Computed values

At the PBEsol level, GaAl2BAs4 (space group P3m1) shows a softest optical mode frequency at q = 0 (negative if unstable) of 52.18 cm^-1.